{"formula": "ordered AlAs₀.₅Sb₀.₅", "sg": "R3m", "case": "under biaxial strain of +0.8% in the (0001) plane", "xc": "DFT (r2SCAN)", "m_h* (harmonic average over directions) [m_e]": 0.214}